Calculated properties

- CsPaSe3 (space group Pm-3m): DD-r2SCANH with spin-orbit coupling computed E_g 1.3 eV
- B2 thallium monochloride: r2SCANh net magnetization 0.0 Bohr magnetons per atom
- Sr2MgH6 (space group P-3m1): r2SCANh computed E_g 3.9 eV
- Ho3NiAl3Si2 (space group P-62m): DFT-PBE ΔE_f -0.7 eV/atom
- Sr2HfTiO6 (space group C2/m): r2SCANh volume per atom 13 Å^3/atom
- CeNi3RhB (space group P6/mmm): DFT-r2SCAN volume per atom 13 Å^3/atom
- LaGeO2N (space group C2/c), spin polarisation off: DFT-PBE ΔE_f -1.9 eV/atom
- LiGaS2 (space group Pna21), ion: Li, by: vacancy: the learned potential PET-MAD (on structures that it relaxed and DFT didn't) vacancy-mediated Li migration barrier (MLIP) 0.36 eV, MLIP migration energy for three-dimensional vacancy-mediated Li diffusion 0.62 eV